Calculated properties

PtPdTi$_{6}$ (Pm$\bar{3}$, no. 200) / hybrid DFT (HSE06) / formation energy: -0.54 eV/atom
ZnMgSSe (R3m, no. 160) / vdW-DF-cx (remark: doubtful: it includes the strain energy of another functional's geometry) / formation energy: -1.05 eV/atom
AlZr$_{2}$La (Cmcm, no. 63) / hybrid DFT (HSE06) / formation energy: -0.19 eV/atom
TaPbNO$_{2}$ (Imma, no. 74) / SevenNet-0 (machine-learned potential) / formation energy: -1.61 eV/atom
PbCu$_{2}$AgSe$_{4}$ (I$\bar{4}$2m, no. 121) / DFT (r2SCAN) / formation energy: -0.24 eV/atom
Pt$_{2}$Se$_{3}$ (R$\bar{3}$m, no. 166) / hybrid DFT (HSE06) (remark: doubtful: it includes the strain energy of another functional's geometry) / formation energy: -0.23 eV/atom
Ni$_{5}$Cd (Cmmm, no. 65) / SevenNet-0 (machine-learned potential) / formation energy: 0.10 eV/atom
CdFe$_{2}$Mn (P4/mmm, no. 123) / PET-OMat-S (machine-learned potential) / formation energy: 0.35 eV/atom
Ni$_{4}$MnPtFe$_{2}$ (P4/mmm, no. 123) / MACE-MPA-0 (machine-learned potential) / formation energy: -0.08 eV/atom
SrGeBr$_{6}$ (R$\bar{3}$m, no. 166) / DFT (LDA) (remark: doubtful: it includes the strain energy of another functional's geometry) / formation energy: -1.31 eV/atom
InGaPAs (Ima2, no. 46) / DFT (PBEsol) / formation energy: -0.24 eV/atom
RhRuZrMg (P$\bar{4}$3m, no. 215) / AM05 (remark: doubtful: it includes the strain energy of another functional's geometry) / formation energy: -0.50 eV/atom
NbTaTi$_{2}$C$_{3}$ (Cm, no. 8) / PET-OMat-S (machine-learned potential) / formation energy: -0.76 eV/atom
FeCuBr$_{2}$I$_{2}$ (C2, no. 5) / DFT (PBEsol) / formation energy: -0.45 eV/atom
AlErB$_{2}$O$_{6}$ (R$\bar{3}$, no. 148) / SevenNet-0 (machine-learned potential) / formation energy: -2.97 eV/atom
Zn$_{2}$Ca$_{2}$Sr$_{3}$Ba$_{5}$ (Imm2, no. 44) / PET-OMat-S (machine-learned potential) / formation energy: -0.05 eV/atom
Zn$_{3}$Cd$_{3}$S$_{2}$Te$_{4}$ (Pm, no. 6) / r2SCAN+D4 (remark: doubtful: it includes the strain energy of another functional's geometry) / formation energy: -0.60 eV/atom
Pt2S3Te (P3m1) / rev-vdW-DF2 / formation energy: -0.43 eV/atom
W$_{3}$VHf$_{2}$ (P4/mmm, no. 123) / hybrid DFT (HSE06) / formation energy: 0.23 eV/atom
PbZr (Cmcm, no. 63) / DFT (PBEsol) / formation energy: -0.16 eV/atom
Be2CdTe3 (I4/mmm) / SevenNet-0 (machine-learned potential) / formation energy: 0.00 eV/atom
HgPbSeTe (P2/m, no. 10) / PET-MAD-S 1.6 (machine-learned potential) / formation energy: -0.32 eV/atom
SnGeSe2 (P21/c) / MACE-MPA-0 (machine-learned potential) (remark: doubtful: it includes the strain energy of another functional's geometry) / formation energy: -0.33 eV/atom
CuPt$_{12}$Re$_{3}$ (P4/mmm, no. 123) / DFT (r2SCAN) / formation energy: 0.03 eV/atom
In$_{2}$VZr$_{3}$C$_{2}$ (P3m1, no. 156) / hybrid DFT (HSE06) / formation energy: -0.70 eV/atom
Ga$_{2}$ZnCoSr (P4/mmm, no. 123) / MACE-MPA-0 (machine-learned potential) / formation energy: -0.33 eV/atom
CoFeBaP$_{2}$O$_{8}$ (R3, no. 146) / DFT (PBEsol) / formation energy: -2.18 eV/atom
CaSnC2O6 (R-3) / DFT (r2SCAN) / formation energy: -1.90 eV/atom
AuMgRbTe$_{2}$ (I$\bar{4}$m2, no. 119) / PBEsol+D3(BJ) / formation energy: -0.71 eV/atom
In$_{2}$ZnTa (P4/mmm, no. 123) / DFT (PBEsol) / formation energy: 0.20 eV/atom
TiBi (Pm-3m) / OFR2 / formation energy: 0.03 eV/atom
Co$_{5}$VTa$_{4}$ (P4/mmm, no. 123) / BEEF-vdW (remark: doubtful: it includes the strain energy of another functional's geometry) / formation energy: -0.08 eV/atom